DFT results

Crystal  System  Functional  Quadrupole coupling eQVzz/h of ²⁷Al [MHz]  Net spin on the atom (in its Voronoi cell) [electrons]
2H-AlN  scandium on the aluminum site complexed with titanium on the aluminum site (Sc$_{Al}$–Ti$_{Al}$), charge 0, spin 1/2, about Cs symmetry, nucleus: Al with 4 N at 1.87 to 1.89 Å, 3.23 Å from the atom with the most spin, mean of 2 alike  r²SCAN on HSE06 geometries  -2.13  0.004